Simulation summary

[DFT (r2SCAN)] hexagonal Sc6FeSn2 intermetallic [P-62m]: mean Bader atomic volume of scandium = 14.0 Å^3, mean Bader atomic volume of iron = 37.6 Å^3, mean Bader atomic volume of tin = 40.6 Å^3
[DFT (r2SCAN)] RhPd4Pt15 [P4/mmm]: mean Bader atomic volume of rhodium = 13.3 Å^3, mean Bader atomic volume of palladium = 13.5 Å^3, mean Bader atomic volume of platinum = 15.7 Å^3
[DFT (r2SCAN)] tetragonal potassium thallium zinc fluoride (K2TlZn2F7) [I4/mmm]: mean Bader atomic volume of potassium = 19.1 Å^3, mean Bader atomic volume of thallium = 23.8 Å^3, mean Bader atomic volume of zinc = 8.4 Å^3, mean Bader atomic volume of fluorine = 13.9 Å^3
[r²SCAN+U] Co2Si(P2O7)2 [C2/c]: mean Bader atomic volume of cobalt = 9.5 Å^3, mean Bader atomic volume of silicon = 2.7 Å^3, mean Bader atomic volume of phosphorus = 2.8 Å^3, mean Bader atomic volume of oxygen = 15.4 Å^3
[r²SCAN+U] cuprorivaite (Egyptian blue): mean Bader atomic volume of calcium = 12.0 Å^3, mean Bader atomic volume of copper = 13.1 Å^3, mean Bader atomic volume of silicon = 2.7 Å^3, mean Bader atomic volume of oxygen = 16.5 Å^3
[r²SCAN+rVV10] C13H11NO5 [P-1]: mean Bader atomic volume of carbon = 9.7 Å^3, mean Bader atomic volume of hydrogen = 4.9 Å^3, mean Bader atomic volume of oxygen = 16.7 Å^3, mean Bader atomic volume of nitrogen = 13.8 Å^3
[DFT (r2SCAN)] CdGaSbO5 [C2/c]: mean Bader atomic volume of cadmium = 15.2 Å^3, mean Bader atomic volume of gallium = 8.6 Å^3, mean Bader atomic volume of antimony = 8.8 Å^3, mean Bader atomic volume of oxygen = 13.5 Å^3
[DFT (r2SCAN)] HfZr5Ru4 [P4/mmm]: mean Bader atomic volume of hafnium = 23.7 Å^3, mean Bader atomic volume of zirconium = 14.4 Å^3, mean Bader atomic volume of ruthenium = 22.0 Å^3